Compound & System & Functional & Remark & Result \\
\hline
splitting of chemisorbed SiClOH into adsorbed SiOH and a chlorine adatom on Si-terminated Mo₃Si(110) & - & harmonic transition-state theory on r²SCAN+rVV10//rev-vdW-DF2 & the same calculation in rev-vdW-DF2 missed its lab check on barriers & log10 of the forward rate coefficient in s⁻¹ at 200 °C 8.4; log10 of the forward rate coefficient in s⁻¹ at 300 °C 9.3; log10 of the forward rate coefficient in s⁻¹ at 400 °C 9.9; log10(k_rev/s⁻¹) at 300 °C, per site at unit coverages 9.4 \\
YAG (Al₅Y₃O₁₂) & C-for-Al substitution (C_Al), Wyckoff position 24d, 4-fold coordinated by O, mean distance 1.77 Å, chemical potentials at the lowest formation energy: Δμ(C) = 0 eV, Δμ(Al) = -4.81 eV (referenced to the elements) & r²SCAN with HSE06 band edges & not checked against measurements & defect formation energy at the valence band maximum (q = +1) -1.47 eV; defect formation energy at the valence band maximum (q = 0) 3.79 eV; defect formation energy at the valence band maximum (q = -1) 8.48 eV; defect formation energy with EF halfway between the VBM and CBM 1.66 eV \\
Al₂O₃(0001) (α phase, clean surface) & surface O atom (bonded to 3 Al, and to W of the adsorbate; 0.1 Å below the adsorbate-free surface's top heavy atom) beside intact adsorbed W(NtBu)2(NMe2)2, surface coverage 0.73 nm⁻² & r²SCAN ΔSCF on r²SCAN+rVV10 geometries & its lab check passed, but had no case like this & O 1s BE (vs. E_vac of the adsorbate-free surface, one-point calibration to experiment) 535.27 eV; O 1s relative binding energy (substrate line set to zero) -0.07 eV; initial-state contribution to the O 1s core-level shift relative to the substrate peak -0.04 eV; final-state component of the O 1s CLS (referenced to the substrate line) -0.03 eV \\
amorphous multicomponent oxide with In, Ga and Zn cations in a mole ratio of 2:1:1 & Zn atom (bonded to 4 O; 3.69 Å from the defect) at an O vacancy holding one H (charge -1; as H on metal; the missing O was bonded to 1 In, 1 Ga and 2 Zn; nearest metals In at 1.8 Å, Zn at 2.0 Å, Zn at 2.3 Å, Ga at 2.7 Å and Ga at 3.5 Å) & DFT-r2SCAN & such values missed their lab check; a learned potential made the glass; it may ionize in a larger cell; metals trap two of the electrons, and in HSE06 such forms are almost never as stable as charge +1 & ⁶⁷Zn C_Q 17.4 MHz; EFG asymmetry parameter η 0.77 \\
O-deficient site (V_O) with added H close to the a-Al₂O₃/a-InGa₃Zn₂O₈ interface & 0.4 angstroms inside the Al₂O₃ (amorphous) from interface 2 & DFT-r2SCAN & one site in one model; the passivant doesn't stay bonded at the defect; this method missed its lab check & bond length O-H (q = +3) 0.981 angstrom; harmonic ν(O-H) at charge state +3 3445 cm-1; anharmonic O–H stretching frequency, charge state +3 3191 cm-1; harmonic O-D stretch wavenumber at charge state +3 2508 cm-1; anharmonic O–D stretching-mode wavenumber (q = +3) 2374 cm-1 \\
H-covered Ge₀.₈₇₅Sn₀.₁₂₅(001)-(2×1) under −1.9% epitaxial strain, commensurate with Ge & reaction H* + H* → H2(g) (recombinative desorption) at neighbouring atoms of two dimers in one row (Ge-H and Ge-H), 2.56 nm² simulation cell & HSE06-D3(BJ)//r²SCAN+rVV10 & not checked against measurements; one random arrangement of the alloy & reaction energy to the separated products 1.51 eV; reaction energy with products still adsorbed 1.40 eV; desorption energy of the gas-phase product 0.11 eV \\
InGaZnO₄ with an amorphous structure & O atom (neighbours Ga at 1.81 Å (which has 4 O), In at 2.14 Å (5 O), In at 2.60 Å (6 O); 2.55 Å from the defect) at interstitial H (charge -1; as H on metal; nearest metals Ga at 1.6 Å, In at 2.1 Å, In at 2.7 Å, Zn at 3.3 Å and In at 3.4 Å) & DFT-r2SCAN & such values missed their lab check; a learned potential made the glass; usually not the lowest form at this charge & electric quadrupole coupling constant C_Q of the O-17 nucleus 4.48 MHz; EFG asymmetry parameter η 0.76 \\
isolated neutral Be–C atom pair & different orbitals for different spins, lowest state found & scalar-relativistic MP2 & unlike r2SCAN's & twice the total spin projection (2S_z) at 1.2 Å 4 \\